| formula | symmetry | case | theory | remark | result |
|---|---|---|---|---|---|
| BeAg2SnTe4 | I-4 | - | optB86b-vdW | - | hole eff. mass (directional harmonic avg.) 0.181 m0 |
| V3Mo3Al2C4 | P-3m1 | - | HSE06 | - | formation energy from the elements -0.3 eV/atom |
| Ti4N | Pm-3m | - | OFR2 | - | density of states within about 0.4 eV of the Fermi energy 0.984 states/eV per atom |
| SnSi4O9 | C2 | keeping the SnGe4O9 lattice | r2SCAN | - | mean nearest-neighbour (NN) spacing 1.699 Å; mean distance between the Si site and its first-shell neighbors 1.734 Å |
| In3Al2GaSb6 | P31m | - | PBEsol | - | longitudinal wave speed cL in a polycrystal 3.887 km/s; polycrystalline shear wave velocity 2.143 km/s; Debye temperature (elastic) 224.7 K |
| FeAgO4 | I-4 | - | PBEsol | doubtful | cell length c 4.531 Å; mean Fe-site bond distance (CN = 4) 1.640 Å |
| NaLiTe | P4/nmm | - | PET-OMAD-S (machine-learned potential) | - | bulk modulus K 24 GPa |
| MgZn3Ge4O12 | C2 | - | LDA | doubtful: it includes the strain energy of another functional's geometry | formation energy from the elements -2.0 eV/atom |
| CaPt2B2C | I4/mmm | keeping the SrPt2B2C lattice | AM05 | - | density of states within about 0.2 eV of the Fermi energy 0.140 states/eV per atom |
| ScB3As4 | P-4m2 | - | PBEsol | - | ρ 4.891 g cm⁻³; mean nearest-neighbour (NN) spacing 2.137 Å; unit cell dimension a 3.335 Å; cell length c 11.51 Å; mean Sc-site bond distance (CN = 4) 2.719 Å |
| HfYB4 | Pmmm | - | PBEsol | - | bulk modulus K 213 GPa |
| Sr3GaO | Pm-3m | - | r2SCAN | - | V/N 27 Å³/atom |
| SrLa2ZrO6 | R3 | - | r2SCAN | - | lowest zone-centre optic mode frequency (negative when imaginary) 112.7 cm⁻¹; ε∞ (isotropic average) 4.078; long-wavelength index of refraction (isotropic average) 2.019; birefringence Δn (ne − no) -0.057 |
| AgIn3As2Te2 | P-4m2 | - | r2SCAN | without LO-TO splitting | highest optical phonon frequency at Γ 210 cm⁻¹ |
| Zr2Ta2Rh | I4/mmm | - | LDA+SOC | - | calculated bandgap 0.0 eV |
| Cd2SnSiN4 | I-4 | - | LDA | without LO-TO splitting | highest optical phonon frequency at Γ 800 cm⁻¹ |
| NbWRu6Si4 | I4/mmm | - | rev-vdW-DF2 | - | density of states within about 0.4 eV of the Fermi energy 0.515 states/eV per atom |
| Ca4Zn3CdSi4 | Imm2 | - | PBEsol | - | V/N 21 Å³/atom |
| InAlAsSb | Pmm2 | -1.2% uniaxial strain along [010] | MACE-MPA-0 (machine-learned potential) | without LO-TO splitting | highest optical phonon frequency at Γ 310 cm⁻¹ |
| Ag2Ga2SeSTe2 | C2 | +0.5% biaxial strain in the (001) plane | r2SCAN | - | lowest zone-centre optic mode frequency (negative when imaginary) 25.82 cm⁻¹ |
| SrAgSi | P63/mmc | keeping the SrCuSi lattice | r2SCAN | - | lowest zone-centre optic mode frequency (negative when imaginary) 72.05 cm⁻¹ |
| BaSrAuGa | R3m | - | LDA | - | density of states within about 0.2 eV of the Fermi energy 0.781 states/eV per atom; avg. Fermi velocity vF 2.787 10⁵ m/s |
| Ti2Pt2Ni2InAl | P-4m2 | - | r2SCAN | - | unit cell dimension a 4.243 Å; cell length c 6.515 Å; ρ 10.55 g cm⁻³; mean nearest-neighbour (NN) spacing 2.623 Å; shortest Pt–X distance (X in the first shell) 2.594 Å; largest Pt–ligand distance in the first coordination shell 3.001 Å |
| BaLaZn2Ge2 | P-3m1 | - | HSE03 | without LO-TO splitting | highest optical phonon frequency at Γ 221 cm⁻¹ |
| perovskite LaLuO3 | - | - | r2SCAN | without LO-TO splitting | highest optical phonon frequency at Γ 634 cm⁻¹ |
| HgCN2 | P21/c | uniaxial strain ∥ [001]: +2.4%, transverse dimensions constant | r2SCAN+rVV10 | - | strain energy 0.961 meV atom⁻¹; uniaxial normal stress (compression negative) 0.822 GPa |
| V3W2Al | P4/mmm | - | r2SCAN | - | ρ0 × λ (∥ c) 22.67 10⁻¹⁶ Ω m² |
| BeCd2Zn2S5 | Imm2 | - | PBEsol | - | static k value 9 |
| Mg2Sc3Ag | P4/mmm | - | r2SCAN | - | unit cell dimension a 3.521 Å; cell length c 10.66 Å; ρ 3.660 g cm⁻³; mean nearest-neighbour (NN) spacing 3.032 Å |
| Ag2ZnSiSSe3 | Cm | - | PET-OMat-S (machine-learned potential) | - | G_Hill 19.72 GPa; E_VRH 52.62 GPa; Hill-averaged Poisson ratio 0.334; longitudinal wave speed cL in a polycrystal 3.977 km/s; polycrystalline shear wave velocity 1.984 km/s; Debye temperature (elastic) 229.9 K |
| wolframite-type InVO4 | P2/c | -0.75% isotropic strain within the (100) plane | r2SCAN | - | lowest zone-centre optic mode frequency (negative when imaginary) 86.88 cm⁻¹; ε∞ (isotropic average) 6.122; long-wavelength index of refraction (isotropic average) 2.474 |
| BaHgPH | P4/nmm | - | PBEsol | - | C44 18.58 GPa; Hill-averaged Poisson ratio 0.307; longitudinal wave speed cL in a polycrystal 3.055 km/s; polycrystalline shear wave velocity 1.612 km/s; Debye temperature (elastic) 194.3 K |